compound; space group; functional; result; expt.
NiK₂Te₂; C2/m, no. 12; r²SCAN; "mass per unit volume 4.160 g/cm^3; mean NN distance 2.935 Å; Ni–neighbour distance averaged over the 4 closest atoms 2.542 Å"; -
Ge₄Sn₄SeSTe₆; I4mm, no. 107; r²SCAN; "mass per unit volume 5.966 g/cm^3; mean NN distance 2.794 Å; unit cell dimension a 6.086 Å; unit-cell parameter c 24.68 Å; S–neighbour distance averaged over the 6 closest atoms 3.041 Å; Se–neighbour distance averaged over the 6 closest atoms 3.065 Å"; -
AgPtNi₅Ir; I2₁2₁2₁, no. 24; GGA-PBEsol; "mass per unit volume 13.34 g/cm^3; mean NN distance 2.524 Å; unit cell dimension a 5.155 Å; b lattice parameter 5.157 Å; unit-cell parameter c 14.77 Å; Ni–neighbour distance averaged over the 12 closest atoms 2.588 Å"; -
Pt₂NiCo₂₁; Immm, no. 71; r²SCAN; "mass per unit volume 10.33 g/cm^3; mean NN distance 2.487 Å; unit cell dimension a 5.040 Å; b lattice parameter 7.111 Å; unit-cell parameter c 15.13 Å; Pt–neighbour distance averaged over the 12 closest atoms 2.540 Å"; -
Co₃B; I4̄2m, no. 121; r²SCAN; "mass per unit volume 8.476 g/cm^3; mean NN distance 2.094 Å; unit cell dimension a 8.353 Å; unit-cell parameter c 4.214 Å; Co–neighbour distance averaged over the 2 closest atoms 2.103 Å"; Co3B (Pnma): density = 8.131 g/cm³ (X-ray)
RaPtBr2Cl4; C2; HSE; "mass per unit volume 4.898 g/cm^3; mean NN distance 2.470 Å; unit cell dimension a 7.893 Å; b lattice parameter 10.46 Å; unit-cell parameter c 6.380 Å; lattice angle β of the conventional cell 111.5 degrees"; -
InCoIrHf; Imm2, no. 44; r²SCAN; "mass per unit volume 13.88 g/cm^3; mean NN distance 2.765 Å; In–neighbour distance averaged over the 8 closest atoms 2.766 Å"; -
Ni₄Pt₃PdFe₆; P1, no. 1; GGA-PBEsol; "mass per unit volume 12.21 g/cm^3; mean NN distance 2.528 Å; unit cell dimension a 4.503 Å; b lattice parameter 6.781 Å; unit-cell parameter c 6.863 Å; Pt–neighbour distance averaged over the 12 closest atoms 2.595 Å"; -
NaKRbCs₃As₂; P3m1, no. 156; HSE; "mass per unit volume 3.450 g/cm^3; mean NN distance 3.548 Å; unit cell dimension a 5.727 Å; unit-cell parameter c 11.79 Å; Rb–neighbour distance averaged over the 11 closest atoms 3.813 Å; Cs–neighbour distance averaged over the 11 closest atoms 3.872 Å"; -
Ag₄Au₁₀ZrHf; Cmmm, no. 65; GGA-PBEsol; "mass per unit volume 16.02 g/cm^3; mean NN distance 2.856 Å; unit cell dimension a 5.940 Å; b lattice parameter 15.68 Å; unit-cell parameter c 5.943 Å; Zr–neighbour distance averaged over the 12 closest atoms 2.909 Å"; -
W₄S₄TeSe₃; Cm, no. 8; r2SCAN+D3(BJ); "mass per unit volume 8.582 g/cm^3; mean NN distance 2.485 Å; unit cell dimension a 26.49 Å; b lattice parameter 3.257 Å; unit-cell parameter c 5.635 Å; lattice angle β of the conventional cell 102.2 degrees"; -
Ba6Sn3Al2In; Cm; r²SCAN; "mass per unit volume 4.153 g/cm^3; mean NN distance 3.115 Å; unit cell dimension a 8.132 Å; b lattice parameter 14.08 Å; unit-cell parameter c 9.815 Å; lattice angle β of the conventional cell 106.3 degrees"; -
Hf2AlGa5; Cmmm; r²SCAN; "mass per unit volume 9.100 g/cm^3; mean NN distance 2.729 Å; unit cell dimension a 5.491 Å; b lattice parameter 8.894 Å; unit-cell parameter c 5.475 Å; Ga–neighbour distance averaged over the 12 closest atoms 2.881 Å"; -
Ba5Ta2Nb2O15; P3m1; r²SCAN; "mass per unit volume 7.080 g/cm^3; mean NN distance 2.097 Å; unit cell dimension a 5.808 Å; unit-cell parameter c 11.84 Å; Ta–neighbour distance averaged over the 3 closest atoms 1.901 Å; Nb–neighbour distance averaged over the 3 closest atoms 1.896 Å"; -
BiSn₅In₂Ni₄; P4̄2m, no. 111; r²SCAN; "mass per unit volume 8.580 g/cm^3; mean NN distance 2.701 Å; unit cell dimension a 6.245 Å; unit-cell parameter c 6.287 Å; Sn–neighbour distance averaged over the 4 closest atoms 2.707 Å; Bi–neighbour distance averaged over the 4 closest atoms 2.737 Å"; -
ZnCu₂GeTeSe₃; P1, no. 1; r²SCAN; "mass per unit volume 5.662 g/cm^3; mean NN distance 2.430 Å; unit cell dimension a 5.707 Å; b lattice parameter 5.712 Å; unit-cell parameter c 6.934 Å; Te–neighbour distance averaged over the 4 closest atoms 2.576 Å"; -
VMnHf₆N₂; Amm2, no. 38; r²SCAN; "mass per unit volume 12.05 g/cm^3; mean NN distance 2.371 Å; unit cell dimension a 8.831 Å; b lattice parameter 3.238 Å; unit-cell parameter c 11.61 Å; Mn–neighbour distance averaged over the 8 closest atoms 2.866 Å"; -
InAlGaPdIr₂Ta₃; Pm, no. 6; r²SCAN; "mass per unit volume 14.20 g/cm^3; mean NN distance 2.661 Å; unit cell dimension a 7.556 Å; b lattice parameter 2.928 Å; unit-cell parameter c 7.586 Å; lattice angle β of the conventional cell 119.8 degrees"; -
Cd5STeSe3; Cm; r²SCAN; "mass per unit volume 6.755 g/cm^3; mean NN distance 2.753 Å; unit cell dimension a 12.79 Å; b lattice parameter 5.746 Å; unit-cell parameter c 9.056 Å; lattice angle β of the conventional cell 134.9 degrees"; -
Cr₄Nb₉Ta₃; Pm3̄m, no. 221; r²SCAN; "mass per unit volume 10.10 g/cm^3; mean NN distance 2.764 Å; unit cell dimension a 6.391 Å; Nb–neighbour distance averaged over the 8 closest atoms 2.767 Å; Ta–neighbour distance averaged over the 8 closest atoms 2.770 Å"; -
Ni₂Co₂RuFe₃; Fmm2, no. 42; GGA-PBEsol; "mass per unit volume 9.567 g/cm^3; mean NN distance 2.463 Å; unit cell dimension a 4.980 Å; b lattice parameter 7.053 Å; unit-cell parameter c 9.960 Å; Ru–neighbour distance averaged over the 12 closest atoms 2.495 Å"; -
Ag₈Ca₃Sr; C2, no. 5; r²SCAN; "mass per unit volume 6.252 g/cm^3; mean NN distance 2.906 Å; unit cell dimension a 8.773 Å; b lattice parameter 8.179 Å; unit-cell parameter c 8.736 Å; lattice angle β of the conventional cell 114.9 degrees"; -
Co₁₂Nb₃Ta; Im3̄m, no. 229; r²SCAN; "mass per unit volume 10.38 g/cm^3; mean NN distance 2.545 Å; unit cell dimension a 7.202 Å; Ta–neighbour distance averaged over the 12 closest atoms 2.548 Å; Nb–neighbour distance averaged over the 12 closest atoms 2.546 Å"; -
Cd₄SeSTe₂; Pm, no. 6; GGA-PBEsol; "mass per unit volume 5.610 g/cm^3; mean NN distance 2.650 Å; unit cell dimension a 7.617 Å; b lattice parameter 4.409 Å; unit-cell parameter c 14.61 Å; lattice angle β of the conventional cell 100.1 degrees"; -
NiRu₃Zr₂Si₂Ge; Amm2, no. 38; r²SCAN; "mass per unit volume 8.222 g/cm^3; mean NN distance 2.494 Å; unit cell dimension a 3.823 Å; b lattice parameter 10.72 Å; unit-cell parameter c 6.636 Å; Si–neighbour distance averaged over the 9 closest atoms 2.619 Å"; -
Ga₃AlPt₂Sr₂Si₂; C2, no. 5; r²SCAN; "mass per unit volume 7.224 g/cm^3; mean NN distance 2.615 Å; unit cell dimension a 6.061 Å; b lattice parameter 10.72 Å; unit-cell parameter c 6.069 Å; lattice angle β of the conventional cell 90.38 degrees"; -
InZnFe₁₂Ge₂; I4/mmm, no. 139; r²SCAN; "mass per unit volume 8.243 g/cm^3; mean NN distance 2.577 Å; unit cell dimension a 5.245 Å; unit-cell parameter c 14.58 Å; Zn–neighbour distance averaged over the 12 closest atoms 2.609 Å; In–neighbour distance averaged over the 12 closest atoms 2.650 Å"; -
Ba2InSe4; P21/m; r²SCAN; "mass per unit volume 5.245 g/cm^3; mean NN distance 2.784 Å; unit cell dimension a 7.819 Å; b lattice parameter 6.329 Å; unit-cell parameter c 9.481 Å; lattice angle β of the conventional cell 107.9 degrees"; -
TaMo7W; Imm2; r²SCAN; "mass per unit volume 11.99 g/cm^3; mean NN distance 2.723 Å; unit cell dimension a 3.170 Å; b lattice parameter 9.516 Å; unit-cell parameter c 9.514 Å; W–neighbour distance averaged over the 8 closest atoms 2.745 Å"; -
Mn3WFe2B4; Amm2; GGA-PBEsol; "mass per unit volume 9.289 g/cm^3; mean NN distance 2.030 Å; unit cell dimension a 3.041 Å; b lattice parameter 7.653 Å; unit-cell parameter c 7.736 Å; Mn–neighbour distance averaged over the 6 closest atoms 2.193 Å"; -
MoCr₅ZrP₄; Amm2, no. 38; GGA-PBEsol; "mass per unit volume 6.816 g/cm^3; mean NN distance 2.337 Å; unit cell dimension a 3.208 Å; b lattice parameter 7.123 Å; unit-cell parameter c 12.18 Å; Cr–neighbour distance averaged over the 4 closest atoms 2.329 Å"; -
RuTiScLaO₆; R3, no. 146; r²SCAN; "mass per unit volume 5.792 g/cm^3; mean NN distance 2.014 Å; unit cell dimension a 5.328 Å; unit-cell parameter c 15.00 Å; Ti–neighbour distance averaged over the 6 closest atoms 2.012 Å; Ru–neighbour distance averaged over the 6 closest atoms 2.138 Å"; -